[LAK] Na3In2CoO6 (C2/m, monoclinic) (remark: doubtful): harmonic mean of the directional hole effective masses = 3.903 m_e
[r²SCAN] ZrPtS2Se2, 2D form, biaxially strained in plane by -0.75%: harmonic mean of the directional hole effective masses = 0.690 m_e, E(ε) − E(0) = 1.270 meV atom⁻¹, mean normal membrane stress (tension positive) = -0.683 N/m